an O vacancy with added F near the interface of amorphous HfO2 on amorphous Al2O3, 0.9 Å into the amorphous Al2O3 from interface 1
functional: HSE06 hybrid DFT
remark: one site in one model; shallow levels aren't counted
Fermi-level-independent charge state in the band gap of amorphous HfO₂: 1 e